At the r2SCAN level, an O atom (neighbours Ga at 1.81 Å (which has 4 O), Zn at 1.95 Å (4 O), Zn at 1.95 Å (4 O); 3.22 Å from the defect) at an O vacancy (charge 0; the missing O was bonded to 1 Ga and 3 Zn; nearest metals Zn at 1.4 Å, Zn at 1.8 Å, Zn at 1.9 Å, Ga at 3.0 Å and Zn at 3.4 Å) in amorphous oxide of Ga and Zn in the atomic ratio 1:5 (remark: such values missed their lab check; a learned potential made the glass; includes a lasting rearrangement of the glass; the sign means little, as η is near 1) shows an electric quadrupole coupling constant C_Q of the O-17 nucleus of 5.43 MHz and a ηQ of 0.96.
At the r2SCAN level, a freestanding [001]-oriented nanowire, 0.82 nm in diameter, of orthorhombic HfSi₂ in Cmcm, orthorhombic (12 atoms per unit cell, composition Hf₄Si₈, T = 300 K, transport along the wire axis) (remark: not checked against measurements; magnetic here, unlike the bulk, perhaps spuriously; functionals differ widely on its moments; another spin state competes) shows a ballistic conductance for a Fermi level shift of -0.2 eV of 2.11 G₀, a ballistic conductance for a Fermi level shift of -0.1 eV of 3.26 G₀, a ballistic conductance for a Fermi level shift of +0.1 eV of 3.54 G₀ and a ballistic conductance for a Fermi level shift of +0.2 eV of 3.55 G₀.
According to rev-vdW-DF2, Pt(CH₃)* dissociation to Pt(CH₂)* + H* at the (111) surface of platinum (remark: this method missed its lab check; the barrier may be too low, as DFT didn't follow the whole path) has an Ea from the adsorbed reactant of 0.79 eV.
At the r²SCAN+rVV10 level, a shorted capacitor of wurtzite Al0.67Sc0.33N (0001) between Ti-ended TiN(111) electrodes (8 cation planes thick, ordered alloy with zigzag chains of the rarer cation, rock-salt TiN strained to fit the film, abrupt single-domain model, with Nb in place of the metal of the electrode's first plane at its top interface, polarized away from the top interface, planes counted from the interface that the polarization points away from) (remark: not checked against measurements; the electrode is strained by up to 5.6%) shows a local density of states at the Fermi energy in cation plane 1 of 0.047 per eV per cation, a local density of states at the Fermi energy in cation plane 2 of 0.0057 per eV per cation, a local density of states at the Fermi energy in cation plane 3 of 0.00069 per eV per cation, a local density of states at the Fermi energy in cation plane 4 of 0.00010 per eV per cation, a local density of states at the Fermi energy in cation plane 5 of 0.00026 per eV per cation and a local density of states at the Fermi energy in cation plane 6 of 0.0013 per eV per cation.